First-principles data

r²SCAN predicts that Ba$_4$InTaO$_8$ [Cmmm] has an average volume per atom of 16.6 Å^3/atom.
r²SCAN+rVV10 predicts that the BaAu$_5$(20$\bar{2}$1) surface [P6/mmm] has a surface energy of 0.96 J/m2.
r²SCAN+rVV10 predicts that barium tritelluride (BaTe$_3$) [P$\bar{4}$2$_1$m] has a modulus of rigidity of 20 GPa and a modulus of elasticity of 49 GPa.
HSE06 predicts that Cu$_2$BeGeS$_4$ [I$\bar{4}$] has a calculated band-gap energy of 2.35 eV.
r²SCAN gives the Nb$_2$Fe$_3$Al(11$\bar{2}$3) surface [P6$_3$/mmc] a surface energy of 2.68 J/m2.
Boltzmann equation in the hybrid HSE06+D3 predicts that InSbTe$_3$ [R3m] (temperature: 300) (remark: without scattering by electrons) has an orientationally averaged κ$_{ph}$ at T = 300 K from the BTE with HSE06 force constants of 1.07 W/m·K, a smallest eigenvalue of κ$_{lat}$ (HSE06, phonon BTE, T = 300 K) of 0.53 W/m·K and a highest-to-lowest directional ratio of lattice thermal conductivity κ$_l$ at 300 K obtained by solving the BTE with HSE06 of 2.54.
PBEsol gives TiVC2 [R-3m] a ρ(300 K) of 22.3 μΩ cm.
r²SCAN+U gives CrOF [Pmn2$_1$] a net spin moment of 0.00 Bohr magnetons per atom.
r²SCAN+rVV10 gives K2TiTeS2 [Cmcm] a formation enthalpy of -1.47 eV per atom.
r²SCAN predicts that Ti$_2$ON$_2$ [P1] has an ε$_∞$ (r2SCAN) of 9.98.
Boltzmann equation in PET-MAD, on a structure that the potential relaxed and DFT didn't predicts that LuInO$_3$ [P6$_3$cm] (temperature: 300) has an average lattice thermal conductivity at 300 K from the Boltzmann transport equation with a machine-learned potential of 8.41 W/m·K, a BTE-calculated κ$_{latt}$ in the direction of easiest heat flow at 300 K (ML interatomic potential) of 10.22 W/m·K, a Boltzmann-transport lattice thermal conductivity κ$_l$ along the poorest-conducting direction at 300 K from a machine-learned force field of 7.51 W/m·K, an anisotropy factor κ$_{lat}$(max)/κ$_{lat}$(min) at T = 300 K from the BTE with MLIP force constants of 1.36, a MLIP-BTE average κ$_{lat}$ at 300 K with no isotope scattering of 8.50 W/m·K and a mean ratio of phonon linewidth to phonon frequency at 300 K from the Boltzmann equation with MLIP force constants of 2.10 %.
strained cells' levels (r²SCAN, without spin-orbit coupling) predicts that ZrSnO$_3$ [R$\bar{3}$] has a hole deformation potential of 1.9 eV.
r²SCAN+rVV10 predicts that AuY4Te3 [Cmmm] has a bulk modulus B of 63 GPa.
r²SCAN gives Cs$_3$Nd(PO$_4$)$_2$ [P$\bar{3}$m1] (remark: 4f levels left out) a calculated band-gap energy of 5.32 eV.
r²SCAN+U gives BaSrNiWO$_6$ [F$\bar{4}$3m] a mass density of 7.32 g cm⁻³ and a decomposition energy (negative if stable) of 11 meV atom⁻¹.
Boltzmann equation in the hybrid HSE06 predicts that α-aluminium fluoride has a coherence fraction κ$_C$/κ$_L$ at 300 K (HSE06, BTE) of 3.78 %, a highest-to-lowest directional ratio of lattice thermal conductivity κ$_l$ at 300 K obtained by solving the BTE with HSE06 of 1.19, a smallest eigenvalue of κ$_{lat}$ (HSE06, phonon BTE, T = 300 K) of 16.69 W/m·K, a mean fractional phonon linewidth ⟨Γ/ω⟩ at T = 300 K from HSE06 of 1.5 % and a Tr(κ$_{ph}$)/3 at 300 K at the HSE06 level of 17.72 W/m·K. Measurements on AlF3 (phase not stated) find a thermal conductivity of 0.31 W/(m K) (cross-plane, 0.194-0.544 um film on sapphire).
r²SCAN gives CsBa$_2$Bi$_2$O$_7$ [I4/mmm] a current spin polarization (I$_{maj}$ − I$_{min}$)/(I$_{maj}$ + I$_{min}$) of 0.00 %, a minimum plasma frequency over all directions of 0.41 eV, a largest plasma energy ħω_p along any direction of 2.65 eV, a resistivity–mean free path product of 64.2 10⁻¹⁶ Ω m², a best-axis ρλ product of 44.7 10⁻¹⁶ Ω m² and a resistivity scaling figure of merit ρ$_0$ × λ (worst axis) of 517.8 10⁻¹⁶ Ω m².
r²SCAN+DMFT at 600 K with a fixed double counting predicts that Co8Pt3 [C2/m] has a relative change in ρ at one-tenth of the assumed scattering rate of 36 % and a paramagnetic DMFT electronic thermal conductivity at 600 K of 47.5 W/m·K.
r²SCAN gives Cu2GaBS4 [I-42m] (temperature: 300) a r2SCAN Boltzmann-transport lattice thermal conductivity κ$_l$ along the best-conducting direction at 300 K of 9.03 W/m·K, a Tr(κ$_L$)/3 of the isotopically pure material at 300 K (BTE, r2SCAN functional) of 8.38 W/m·K, a Γ$_{4ph}$/Γ$_{total}$ of heat-carrying phonons at 300 K (r2SCAN, BTE) of 10.7 %, a phonon mean free path at 50% cumulative lattice thermal conductivity at 300 K (BTE, r2SCAN) of 111.5 nm, a lattice thermal conductivity along the a axis at 300 K from the Boltzmann transport equation with r2SCAN of 9.03 W/m·K and a lattice thermal conductivity along the b axis at 300 K (BTE, r2SCAN) of 9.03 W/m·K.
r²SCAN predicts that MoPd$_3$ [Pmmn] has an average volume per atom of 14.8 Å^3/atom.
r²SCAN predicts that 12R-Ba$_4$ZrRu$_3$O$_{12}$ has a mass density of 6.70 g cm⁻³, a decomposition energy (negative if stable) of -8 meV atom⁻¹ and a cohesive energy of 5.79 eV per atom.
r²SCAN+rVV10 gives the Cu$_2$CdGeTe$_3$S(0 0 1) surface [Cm] (remark: may be polar) a surface energy of 0.79 J/m2.
r²SCAN predicts that Bi$_3$FeO$_7$ [Imma] has a formation enthalpy of -1.18 eV per atom.
r²SCAN+rVV10 gives magnesium perchlorate (Mg(ClO$_4$)$_2$) [P2$_1$/c] a net spin moment of 0.00 Bohr magnetons per atom.